Simulation summary

bond scission of adsorbed CH₃CH(CH₃)CH₂C(CH₃)CH₃ that gives CH₃CH(CH₃)CHC(CH₃)CH₃* and H* on ruthenium (101̄1) by RPBE//rev-vdW-DF2 → activation barrier from the adsorbed reactant 0.08 eV
the reaction SiHOC(CH3)(CHC(CH3)(O))* → SiOC(CH3)(CHC(CH3)(O))* + H* on Mo(111) by RPBE//rev-vdW-DF2 (remark: the barrier may be far too high, as the path may not begin at the reactant's lowest pose) → activation barrier from the adsorbed reactant 0.33 eV